Q: What does r2SCAN+rVV10 give for monoclinic C$_{20}$H$_{12}$F$_4$N$_2$ (P2$_1$/c)?
A: The hole mass (along b) is 2.5 m_e.

Q: What does r2SCAN+rVV10 give for monoclinic Hg$_3$NpSe$_2$Cl$_6$ (C2/m)?
A: The hole mass (at 2° from the normal to the bc plane) is 2.1 m_e, the hole mass (at 2° from c) is 4.0 m_e and the hole mass (along b) is 4.1 m_e.